Calculated properties

[r2SCAN] Co4Ga3Ge [P4/mmm] (remark: doubtful): formation energy = -0.1 eV per atom
[AM05] BaYAgSSe2 [Cmcm] (remark: doubtful: it includes the strain energy of another functional's geometry): formation energy = -1.6 eV per atom
[r2SCAN] MgPb3TeS2Se [P1] (remark: doubtful: it includes the strain energy of another functional's geometry): formation energy = -0.8 eV per atom
[r²SCAN+rVV10] τ-Co23B6 (remark: doubtful: it includes the strain energy of another functional's geometry): formation energy = -0.1 eV per atom
[RPA@PBEsol] NbCoSi [P-62m] (remark: doubtful: it includes the strain energy of another functional's geometry): formation energy = -0.6 eV per atom
[r²SCAN+D3(BJ)] Ca4In2O [I41/amd]: formation energy = -1.3 eV per atom
[r2SCAN] CaGe2P2 [R-3m] (remark: doubtful: it includes the strain energy of another functional's geometry): formation energy = -0.5 eV per atom
[PBEsol] La4Po3Te [Pm-3m]: formation energy = -1.3 eV per atom
[HSE06] TiPd [P21/m] (remark: doubtful: it includes the strain energy of another functional's geometry): formation energy = -0.6 eV per atom
[PBEsol+SOC] PoSe3 [Im-3m] (remark: doubtful: it includes the strain energy of another functional's geometry): formation energy = 0.1 eV per atom
[BEEF-vdW] Ta3Mo [P4/nmm] (remark: doubtful: it includes the strain energy of another functional's geometry): formation energy = -0.1 eV per atom
[MACE-MPA-0 (machine-learned potential)] Zr2IrPtSi2 [Pmn21]: formation energy = -1.2 eV per atom